1. Al$_4$Y$_2$Sr$_6$O$_{15}$ (space group C2), (001)-oriented surface, top layer SrO, then Sr, from the bulk band edges: HSE06 ionization energy 5.1 eV